Calculated properties

At the PET-OMAD-S (machine-learned potential) level, tritin tetranitride (Sn$_3$N$_4$) (No. 159) shows a G$_{Hill}$ of 45.53 GPa, a VRH Young's modulus of 122.1 GPa, a C$_{11}$ of 185.8 GPa, a C$_{12}$ of 98.47 GPa, a C$_{13}$ of 96.42 GPa and a C$_{33}$ of 200.7 GPa. Measurements on Sn3N4 (γ, spinel, Fd-3m) find a shear modulus of 64 GPa (nanoindentation). At the SevenNet-0 (machine-learned potential) level, CrMnZnAl$_9$ (No. 187) shows a G$_{Hill}$ of 24.81 GPa, a VRH Young's modulus of 68.64 GPa, a C$_{11}$ of 166.9 GPa, a C$_{12}$ of 92.93 GPa, a C$_{13}$ of 69.30 GPa and a C$_{33}$ of 113.5 GPa. At the PET-OMat-S (machine-learned potential) level, SnGe (F-43m) shows a G$_{Hill}$ of 27.00 GPa, a VRH Young's modulus of 67.06 GPa, a ΔE (vs. P3m1 phase) of -36.77 meV atom⁻¹, a Poisson's ratio from the Hill-averaged bulk and shear moduli of 0.242, a Vickers hardness predicted by an empirical model of 4.077 GPa and a polycrystalline P-wave velocity of 3.870 km/s. According to MACE-MPA-0 (machine-learned potential), Pb4C3Ge (Amm2) has a G$_{Hill}$ of 27.42 GPa and a VRH Young's modulus of 72.38 GPa.